[PBE+U] Na3MgCo2F9 (sodium magnesium cobalt fluoride) (space group No. 123): a-axis length = 3.980 Å, c lattice constant = 12.23 Å
[DFT-PBEsol] GeSiCSn (space group No. 31), -1% [001] uniaxial strain: a-axis length = 3.740 Å, b lattice parameter = 7.423 Å, c lattice constant = 5.219 Å, crystallographic density Dx = 5.306 g/cm^3, mean nearest-neighbour distance = 2.077 Å, d_min(C–first shell) = 1.877 Å
[DFT-PBE] ordered W0.5Mo0.5O3 (space group No. 11), under 12 GPa: a-axis length = 6.517 Å, b lattice parameter = 5.232 Å, c lattice constant = 6.517 Å, crystallographic density Dx = 5.863 g/cm^3, mean nearest-neighbour distance = 1.799 Å, maximum first-shell O–neighbour separation r_max = 1.880 Å
[DFT-PBEsol] Ta-Ru-Co-Al compound TaRuCoAl (space group No. 99), under 2 GPa: a-axis length = 3.058 Å, c lattice constant = 5.778 Å, crystallographic density Dx = 11.31 g/cm^3, mean nearest-neighbour distance = 2.579 Å, d_min(Co–first shell) = 2.569 Å, maximum first-shell Co–neighbour separation r_max = 3.058 Å